| Compound | Symmetry | Theory | Result |
|---|---|---|---|
| SrCaGa4O8 | Imm2 | HSE06 hybrid DFT | E$_{f}$ -2.3 eV/atom |
| Li2CdSiO4 | Pnma | HSE06 hybrid DFT | calculated minimum vertical gap between the valence and conduction bands 4.76 eV |